HSE predicts that TiPdNiGa (F-43m) (on the lattice of TiPdNiAl) has a calculated energy gap of 0.00 eV. HSE predicts that W2GeSi3 (P4mm) has a calculated energy gap of 0.00 eV. AM05 gives HgMg4S5 (I-4m2) a mh* (harmonic average over directions) of 0.783 mₑ. PET-OMAD-S (machine-learned potential) predicts that Cu2InGaSe2Te2 (C2) (remark: without LO-TO splitting) has a top zone-centre optical mode of 210 cm-1.